First-principles data

PBE run on orthorhombic La₄Sb₂F₄BrCl in Pmm2, 1/1 superlattice finished: average distance between Br and its 9 nearest neighbours = 3.204 angstrom